Simulation summary

the gas-phase dissociative electron attachment e⁻ + Ti(SH)4 → Ti(SH)3⁻ + SH
functional: PBE0-D3(BJ)//ωB97X-D3(BJ)
remark: not checked against measurements
thermochemical reaction threshold ΔE(0 K): 1.19 eV

ZrGa (space group I41/amd), r2SCAN structure
functional: DFT-HSE06
areal ballistic conductance for transport normal to the (001) plane: 0.210 ×10¹⁵ S/m²
areal ballistic conductance for transport normal to the (100) plane: 0.443 ×10¹⁵ S/m²
areal ballistic conductance for transport normal to the (110) plane: 0.422 ×10¹⁵ S/m²
areal ballistic conductance for transport normal to the (101) plane: 0.437 ×10¹⁵ S/m²
areal ballistic conductance for transport normal to the (111) plane: 0.419 ×10¹⁵ S/m²

rutile GeO2 (space group P42/mnm), In on Ge's site, charge -1
functional: DFT-r2SCAN
In off-site displacement Δr: 0.00 Å

gaseous SnCl3(OtBu)⁻, doublet, anion of: (tert-butoxo)trichlorotin
functional: ωB97X-D3(BJ)
ZPVE: 3.503 eV

TiN(111), with a full layer of O in the places of the next N, and H on one O in three, Cl atom (in Cl3Hf; bonded to Hf; one of 3 alike) of the adsorbed product of the step O-H* + HfCl4 → O-HfCl3* + HCl, coverage 1.08 per nm²
functional: PBEsol ΔSCF on r²SCAN+rVV10 geometries
remark: its lab check passed, but had no case like this; an idealized termination; the product may have lower forms
E_B(Cl 2p3/2) (E_F = 0, calibrated to one experimental line): 198.54 eV

Al2O3 on the In-terminated InP(001) surface, In atom (bonded to 2 O at 2.07 to 2.10 Å and 2 P at 2.52 to 2.54 Å; 0.7 Å into the InP from the interface) in a stack
functional: PBEsol ΔSCF on HSE06 geometries
remark: atoms' shifts narrowly missed their lab check; one small model of the interface
In 3d core-level shift with respect to the mean binding energy in the InP interior: 0.04 eV
In 3d BE shift due to initial-state effects, relative to the average BE inside the InP: -0.33 eV
final-state part of the In 3d CLS (vs. InP interior mean): 0.37 eV

alpha-Si3N4 (space group P31c, trigonal), carbon-for-silicon substitution (CSi), substitutional on Wyckoff letter c (multiplicity 6), nitrogen coordination number 4, mean neighbour distance 1.74 Å
functional: DD-RSH-CAM
no-phonon line energy for hole trapping by the defect in charge state -1: 4.94 eV
reorganization energy for hole capture by the q = -1 defect: 1.21 eV
average phonon energy ⟨ħω⟩ for hole trapping at a defect of charge -1: 86 meV
lower-bound Huang-Rhys factor for capture of a hole by the defect with charge -1: 14.0
classical hole capture barrier from the configuration coordinate diagram (initial charge -1): 2.89 eV
PL peak position for radiative hole capture by the -1 charge state: 3.74 eV

Si (space group Fd-3m, cubic), ordered Ge-for-Si substitution (1 per 2 Si sites), F-43m SiGe cell, zero net charge, [111] tensile loading, transverse and shear stresses relaxed
functional: DFT-r2SCAN
E_strain at tensile strain ε = 1%: 1.2 meV/atom
E_strain at tensile strain ε = 2.5%: 7.2 meV/atom
E_strain at tensile strain ε = 5%: 27.9 meV/atom
E_strain at tensile strain ε = 7.5%: 60.2 meV/atom
E_strain at tensile strain ε = 10%: 102.6 meV/atom
E_strain at tensile strain ε = 12.5%: 152.5 meV/atom

nitrogen in-diffusion at W(110), from the most stable adsorbed state of N to its most stable absorbed state at depth ≤ 2.15 Å, at 1.8 atoms/nm²
functional: r²SCAN+rVV10 on rescaled rev-vdW-DF2 geometries
overall electronic energy barrier (w/o ZPVE): 2.90 eV

a-SiCN:H with 21 at.% H (modeled as Si46N32C26H28), one H2 molecule, at rest in the lowest-energy site of one cell, centered 2.34 Å from the nearest atom of the pristine glass, shortest H–H contact 2.17 Å
functional: r²SCAN+rVV10
remark: the glass is a bond-switching model; for the intact gas, which may also react with the glass
maximum guest harmonic frequency in the frozen-host approximation: 4310 1/cm
2nd highest harmonic eigenfrequency of the guest with the glass immobilised: 370 1/cm
ω_harm of the guest (3rd highest mode, fixed host): 300 1/cm
4th highest harmonic normal-mode frequency of the gas species with the glass network fixed: 300 1/cm
5th highest harmonic normal-mode frequency of the gas species with the glass network fixed: 230 1/cm
6th highest harmonic normal-mode frequency of the gas species with the glass network fixed: 120 1/cm

reaction Rh(cod)Cp(g) + 26 HCOOH(g) → Rh(s) + 39 CO(g) + 43/2 H2(g) + 13 H2O(g), cod: 1,5-cyclooctadiene
functional: optB88-vdW//rev-vdW-DF2
remark: this method missed its lab check, putting depositions too far uphill
electronic energy change of the reaction, ΔE: 39.16 eV
Gibbs free energy of reaction at 200 °C and 1 bar partial pressure of each gas: 0.86 eV
Gibbs free energy of reaction at 300 °C and 1 bar partial pressure of each gas: -5.75 eV
Gibbs free energy of reaction at 400 °C and 1 bar partial pressure of each gas: -12.37 eV

gas-phase dissociative ionization e⁻ + SiMe2(OtBu) → SiMe2 + OtBu⁺ (rearranged) + 2 e⁻
functional: B2GP-PLYP-D3(BJ)//ωB97X-D3(BJ)
remark: not checked against measurements
thermochemical reaction threshold ΔE(0 K): 9.72 eV

gaseous SiMe3(OMe), name: methoxytrimethylsilane
functional: binary-encounter-Bethe (BEB) theory on Hartree-Fock orbitals with an ωB97M-V threshold
remark: not checked against measurements
peak total electron-impact ionisation cross-section: 15.9 Å²
energy of the electron-impact ionisation cross-section maximum: 76 eV

bare Si(100), with buckled dimers (p(2×2)) versus amorphous Si3N4 with 4.3 NH2 and 4.3 NH per nm², initial uptake of SiH4 with no inhibitor, precursor pressure at the surface 10 Pa
functional: transition-state theory on HSE06-D3(BJ)//r²SCAN+rVV10 (no better than guessing on published processes)
remark: r2SCAN+rVV10 missed its lab check on sticking probabilities; first steps on ideal surfaces, not a film's selectivity; one patch of a glass that a learned potential made; the slab has a lower form; this approach missed its lab check on selectivity; uptake on Si3N4 may be too low
log10 S at 400 °C (S being the uptake rate on bare Si divided by that on Si3N4): 10.3
log10 S at 500 °C (S being the uptake rate on bare Si divided by that on Si3N4): 9.1
log10 S at 600 °C (S being the uptake rate on bare Si divided by that on Si3N4): 7.3

4H-SiC (space group P63mc), Re on C's site, on the 2a site with 4 Si neighbours at a mean 1.89 Å
functional: DFT-HSE06
PL FWHM (300 K, hole capture, initial charge 0): 0.42 eV

amorphous InZnO_x (In/Zn = 1/1), O atom (neighbours Zn at 1.96 Å (which has 4 O), Zn at 2.03 Å (4 O), In at 2.05 Å (5 O), In at 2.42 Å (3 O); 3.21 Å from the defect) at an O vacancy holding one H (charge -1; as H on metal; the missing O was bonded to 1 In and 3 Zn; nearest metals Zn at 1.8 Å, Zn at 2.1 Å, In at 2.2 Å, Zn at 2.4 Å and Zn at 3.3 Å)
functional: DFT-r2SCAN
remark: not checked against measurements; a learned potential made the glass; it may ionize in a larger cell; metals trap two of the electrons, and in HSE06 such forms are almost never as stable as charge +1; without the cell's charged background, about 0.2 eV higher per unit of positive charge; with the core hole its sign may differ
O 1s XPS binding energy shift (initial-state approximation) referenced to the mean of all O sites in the defect-free film: 0.27 eV
O 1s binding energy shift in the initial-state approximation, relative to the same atom without the defect: -0.22 eV

Cl-decorated Si dangling-bond defect (two Si-Si back bonds, one Si-O back bond) close to the Si(001)-HfO2 interface, interface 1 (HfO2 on the upper Si(001) face), 0.5 Å into the Si
functional: HISS
remark: one site in one model; shallow levels aren't counted; a lower structure may be missing; the passivant also bonds to other atoms
Fermi-level-independent charge state within the band gap of Si: 0.00 e

GaN:Lu (16.7 cat%), layered hexagonal structure with the layers fixed flat, pinned to the wurtzite polymorph's (0001) surface mesh, biaxial in-plane strain of +2%, cation disorder from a single Ga40Lu8N48 SQS
functional: r²SCAN+rVV10
effective coordination number of gallium: 3.2
mean bond length around Ga: 1.903 Å
effective coordination number of lutetium: 4.4
mean bond length around Lu: 2.162 Å
effective coordination number of nitrogen: 3.1
mean bond length around N: 1.926 Å

Nb adatom on free-standing graphene with a H-passivated six-atom pore (one ring missing), one H on each of the 6 rim atoms
functional: RPBE on r²SCAN+rVV10 geometries
remark: the same calculation in r2SCAN+rVV10 missed its lab check; a lower state that displaces an atom of the sheet isn't counted
adsorption energy at the most stable site, relative to the isolated atom (positive = bound): 1.63 eV
most favorable site energy, adatom on the perfect sheet as reference: -0.90 eV

the bcc Mo(110) / CsCl-type RuAl(110) junction, listed from the bottom up, matched at 11:6 surface cells, strained by up to 0.6%, each crystal's close-packed rows turned from the last one's by 9°
functional: DFT-r2SCAN
remark: an idealized interface
Bader charge per area on the lower Mo (positive = electron loss): 0.8 e/nm²
upper-RuAl net Bader charge per unit area: -0.8 e/nm²

hydroxyl-covered monoclinic HfO2(-111) with OH densities of 2.3 nm⁻² (terminal) and 2.3 nm⁻² (bridging), C atom (bonded to 3 H and C) of intact adsorbed EtI, coverage 0.76 × 10¹⁴ cm⁻²
functional: HSE06 ΔSCF on r²SCAN+rVV10 geometries
remark: not checked against measurements
core-level C 1s binding-energy shift (relative to C bonded to 3 H and C in gaseous EtI): -0.92 eV

breakdown of Ir(CH2CHCH2)(CO) already adsorbed on Al/Ir-terminated IrAl(110) into Ir(CO)* and CH2CHCH2*
functional: RPBE//rev-vdW-DF2
transition-state energy relative to the adsorbed reactant: 1.33 eV

H/Si(001)-(2×1), reaction GeH2(g) + H* → GeH3* (insertion in a surface bond) at a surface Ge atom next to Si, 2.36 nm² supercell
functional: ωB97M-V//r²SCAN+rVV10 with a CCSD(T) cluster correction
remark: not checked against measurements
precursor-state adsorption energy before reaction (negative = bound): -0.89 eV
ΔE_rxn from the separated reactants to the product: -2.23 eV

sinoite (Si2N2O), missing silicon atom (VSi), charge -1, spin 1/2, about C1 symmetry, nucleus: Si with 1 O at 1.63 Å and 3 N at 1.72 to 1.73 Å, 3.7 Å from the atom with the most spin
functional: PBEsol on HSE06 geometries
remark: this charge is never the stable one
spin-up minus spin-down electron count in the atom's Voronoi cell: 0.001 electrons

decomposition AlH(CH3)2Br* → Al(CH3)2Br* + H* over Al-terminated γ-TiAl(110)
functional: RPBE//rev-vdW-DF2
remark: a bond is so stretched that an adsorbate may be little more than its pieces; the saddle has no imaginary mode on a rigid slab
transition-state energy relative to the adsorbed reactant: 0.00 eV

am-InGaZnO4, O atom (bonded to 2 In, 1 Ga and 1 Zn; 2.49 Å from the defect) at an O vacancy holding two H (charge +2; as one H on metal and a hydroxyl; the missing O was bonded to 2 In, 1 Ga and 1 Zn; nearest metals Ga at 2.0 Å, In at 2.2 Å, Zn at 2.5 Å, In at 2.5 Å and Zn at 3.2 Å)
functional: HSE06 on r²SCAN geometries
remark: such values missed their lab check; a learned potential made the glass
¹⁷O NMR quadrupolar coupling parameter C_Q: -1.06 MHz

amorphous indium gallium zinc oxide with an atomic ratio of In:Ga:Zn = 2:2:1, O atom (bonded to 3 In and 1 Zn; 2.11 Å from the defect) at interstitial H (charge +1; as a hydroxyl; nearest metals In at 2.5 Å, In at 2.7 Å, In at 2.7 Å, In at 2.7 Å and Zn at 2.7 Å)
functional: HSE06 on r²SCAN geometries
remark: such values missed their lab check; a learned potential made the glass; includes a lasting rearrangement of the glass
¹⁷O NMR quadrupolar coupling parameter C_Q: -1.63 MHz

cubic MgO (space group Fm-3m, cubic), V_Mg, q = -2, without phonon-carrier scattering
functional: HSE06 (partly with r²SCAN force constants) + T-matrix and Boltzmann transport
remark: the same calculation in r2SCAN missed its lab check on dopants that give free carriers; the defect's scattering is probably a little low; the change in the bonds probably reaches beyond the atoms calculated; a lower structure may have been missed; this charge state may not be the stable one
lattice thermal conductivity κ_L (300 K, 1e17 defects/cm³): 54.8 W m-1 K-1
κ_L at 300 K with 1 × 10¹⁸ defects/cm³: 54.7 W m-1 K-1
lattice heat conductivity for 1 × 10¹⁹ defects per cubic centimeter at 300 K: 53.0 W m-1 K-1
κ_ph (T = 300 K, N_def = 1 × 10²⁰ cm⁻³): 42.8 W m-1 K-1
lattice thermal conductivity (LTC) with 1 × 10^21 defects/cm^3 at T = 300 K: 22.5 W m-1 K-1

H-terminated Ge(001)-(2×1) except at the reaction site, reaction Si3H8(g) → SiH(SiH3)2* + H* (dissociative adsorption) at the two atoms of one dimer (bare Ge and bare Ge), 2.56 nm² supercell
functional: rev-vdW-DF2//r²SCAN+rVV10
remark: not checked against measurements
precursor-state adsorption energy before reaction (negative = bound): -0.56 eV
ΔE_rxn from the separated reactants to the product: -1.61 eV

Al(CH3)3Cl* dissociation into Al(CH3)2Cl* and CH3* on Cu(111)
functional: harmonic transition-state theory on RPBE//rev-vdW-DF2
log₁₀ of the forward rate constant k_f (s⁻¹) at 200 °C: 9.9
log₁₀ of the forward rate constant k_f (s⁻¹) at 300 °C: 10.3
log₁₀ of the forward rate constant k_f (s⁻¹) at 400 °C: 10.6
log10 of the backward rate constant in site⁻¹ s⁻¹ at 300 °C and unit coverages: 10.4

oxidative attack of H2O2 on the Si–Ge bond of the SiH(GeH3)(OH)–GeH3 cluster model of SiGe in water, multistep oxidation in 1 M etchant with 3 extra explicit solvent waters
functional: r²SCAN-D4/SMD//B3LYP-D4
remark: this method missed its lab check; ωB97M-V's barriers for Ge and SiGe are far above those from measured etch rates
effective activation Gibbs energy at 25 °C (maximum rise above the lowest preceding minimum, reactants included): 61.1 kJ/mol
log10 k (Eyring, per bond, k in s⁻¹, 25 °C, 1 M etchant): 2.1

tetragonal Pt3Hf2 (space group I4/mmm, tetragonal), geometry optimized at the r²SCAN level
functional: DFT-HSE06
remark: the lattice has imaginary phonons at 295 K in one or more functionals
ρλ along the a axis at constant λ: 11.3 ×10⁻¹⁶ Ω m²
resistivity–mean free path product for transport along c, constant-λ approximation: 22.4 ×10⁻¹⁶ Ω m²
product of bulk resistivity and electron mean free path ρ_0λ (constant λ, conductivity averaged over directions): 13.5 ×10⁻¹⁶ Ω m²